Computed values

Fe3CoAl4 [P4/mmm, no. 123]; DFT-PBEsol (remark: doubtful); spin polarization near EF: -51.00 %
Ba2SrV3O9 [P-3m1, no. 164]; rVV10 (remark: doubtful: the k-mesh, or the interpolation on it, may be too coarse); spin polarization near EF: 14.98 %; highest spin magnetic moment among all atomic sites: 0.260 μ_B
MnAu8Cu2, slab model of the (110) surface, ~8 Å thick, indexed on the ordered crystal's axes, outermost Au replaced by Pd; DFT-HSE06 (remark: doubtful); spin polarization near EF: -5.75 %
ErFe2Si2 (100) surface [I4/mmm, no. 139], 3.9 Å thick; DFT-PBEsol; spin polarization near EF: -68.96 %; highest spin magnetic moment among all atomic sites: 2.455 μ_B
Ca2CoNiN2 [Pmmm, no. 47], neutral N vacancy defect (next to 2 Ni), periodic cell with 24 atoms; DFT-PBEsol (remark: doubtful); spin polarization near EF: -14.21 %; net spin magnetization integrated over the cell: 1.143 μ_B; highest spin magnetic moment among all atomic sites: 0.829 μ_B
LaNi4Au [P-6m2, no. 187], neutral La vacancy defect, periodic cell with 36 atoms; DFT-PBEsol; spin polarization near EF: -31.21 %; net spin magnetization integrated over the cell: 7.036 μ_B; highest spin magnetic moment among all atomic sites: 0.398 μ_B
beta-Ti3Au [Pm-3n], Mn substituting for Ti, 1 in 24; HISS; spin polarization near EF: -5.49 %; net spin magnetization integrated over the cell: 4.477 μ_B; highest spin magnetic moment among all atomic sites: 4.208 μ_B
Mg13Mn [C2/m], (100) surface, 12.3 Å film; DFT-r2SCAN (remark: not the ground state; doubtful); spin polarization near EF: 2.97 %
Ti4NiZn [P4/mmm], (110) surface, 8.4 Å film; DFT-HSE06 (remark: doubtful: the cells may be in different spin or electronic states, so their differences needn't come from the stated change); spin polarization near EF: 1.62 %
B2 VRu [Pm-3m], Co substituting for V, 1 in 16; DFT-r2SCAN; spin polarization near EF: 43.49 %; net spin magnetization integrated over the cell: 14.78 μ_B; highest spin magnetic moment among all atomic sites: 2.183 μ_B
Ba3Hf2VO9 [P-3m1, no. 164], neutral O vacancy defect (next to 2 Hf), periodic cell with 30 atoms; DFT-HSE06; spin polarization near EF: 95.63 %; net spin magnetization integrated over the cell: 4 μ_B; highest spin magnetic moment among all atomic sites: 1.559 μ_B
Zr3CoAl3Sn2 (10-10) surface [P-62m, no. 189], 6.0 Å thick; DFT-HSE06; spin polarization near EF: 11.71 %; highest spin magnetic moment among all atomic sites: 1.102 μ_B
VCu3O6 (110) surface [Cmc2_1, no. 36], 13.2 Å thick; DFT-PBEsol (remark: doubtful: two programs disagree under PBEsol); spin polarization near EF: -12.34 %
TbPo (110) surface [Fm-3m, no. 225], 9.0 Å thick; DFT-PBEsol; spin polarization near EF: -84.15 %; highest spin magnetic moment among all atomic sites: 5.646 μ_B
TaFeB4 [P6/mmm], (11-20) surface, 7.7 Å film; DFT-r2SCAN; spin polarization near EF: -21.22 %; highest spin magnetic moment among all atomic sites: 2.128 μ_B
cubic perovskite BaFeO3; AM05 (remark: doubtful); spin polarization near EF: -16.73 %
CuMnBr6 [C2/m, no. 12], neutral Br self-interstitial, periodic cell with 24 atoms; rVV10 (remark: doubtful); spin polarization near EF: 33.90 %; net spin magnetization integrated over the cell: 7.021 μ_B
MnAu2Ag6 [C2/m], (001) surface, 12.1 Å film; DFT-r2SCAN (remark: doubtful); spin polarization near EF: -8.61 %
Pt6NiZn2 [Fmmm, no. 69], neutral Pt vacancy defect (next to 2 Ni, 8 Pt and 2 Zn), periodic cell with 27 atoms; DFT-HSE06; spin polarization near EF: -3.87 %; highest spin magnetic moment among all atomic sites: 1.435 μ_B
Eu2PI [R-3m, no. 166]; DFT-r2SCAN; spin polarization near EF: 99.44 %; highest spin magnetic moment among all atomic sites: 6.873 μ_B
ordered UMo0.5W0.5B4 [Amm2, no. 38]; DFT-r2SCAN (remark: doubtful); spin polarization near EF: 26.16 %; highest spin magnetic moment among all atomic sites: 1.730 μ_B; mixing energy relative to UMoB4 and UWB4 in the Cmmm structure: -0.649 meV/atom
FeGa4Al [I4/mcm, no. 140], In atom occupying an Al lattice site, 1 of 4 replaced; DFT-HSE06 (remark: doubtful); spin polarization near EF: -22.95 %; net spin magnetization integrated over the cell: 8.494 μ_B; highest spin magnetic moment among all atomic sites: 2.598 μ_B
Cs2NaTiF6 [Fm-3m, no. 225], neutral Ti self-interstitial, periodic cell with 30 atoms; DFT-PBEsol; spin polarization near EF: 63.64 %; highest spin magnetic moment among all atomic sites: 0.786 μ_B
CoCu2Al2 [I4mm], (110) surface, 6.3 Å film; r2SCAN+rVV10 (remark: doubtful); spin polarization near EF: -11.63 %
Ca2CuFeO3S, (100) film, about 8 Å thick, with Co for the outermost Fe; optPBE-vdW; spin polarization near EF: -34.09 %; highest spin magnetic moment among all atomic sites: 3.095 μ_B
VRh [P4/mmm, no. 123], Ru atom occupying a vanadium lattice site, 1 of 16 replaced; TM; spin polarization near EF: 1.69 %; net spin magnetization integrated over the cell: 1.003 μ_B; highest spin magnetic moment among all atomic sites: 0.601 μ_B
2H-NbSe2 [P6_3/mmc, no. 194], Ru atom occupying a Nb lattice site, 1 of 8 replaced; rVV10; spin polarization near EF: -5.51 %
Ag3CuCo2Sn2 [R-3m, no. 166]; DFT-r2SCAN (remark: doubtful); spin polarization near EF: -33.98 %; highest spin magnetic moment among all atomic sites: 1.557 μ_B
FePt2Ni (100) surface [I-4m2, no. 119], 5.6 Å thick; DFT-r2SCAN (remark: doubtful); spin polarization near EF: -51.62 %
MoCr3Rh4 (100) surface [I4/mmm, no. 139], 7.5 Å thick; DFT-r2SCAN (remark: not the ground state; doubtful: the run may have ended in a false, metastable or unconverged electronic or spin state); spin polarization near EF: 27.21 %
Mn2ZnGa (110) surface [Fm-3m, no. 225], 8.3 Å thick; DFT-PBEsol (remark: doubtful); spin polarization near EF: -49.87 %
Ni3In [P6_3/mmc, no. 194], Ca atom occupying an In lattice site, 1 of 6 replaced; DFT-HSE06 (remark: doubtful: the average over energy may be far from the value at the Fermi level itself, and can even change the other way); spin polarization near EF: -28.44 %